- linnaeite (Co3S4): GGA-PBE (remark: in its own antiferromagnetic order) net magnetic moment 0.00 μB/atom
- rutile NiF2 (P4_2/mnm, no. 136): B3LYP (remark: in its own antiferromagnetic order) net magnetic moment 0.00 μB/atom
- triclinic Ce6Si4S17 (P-1, no. 2): revPBE net magnetic moment 0.08 μB/atom
- tetragonal CeB4 (P4/mbm, no. 127): RPBE net magnetic moment 0.00 μB/atom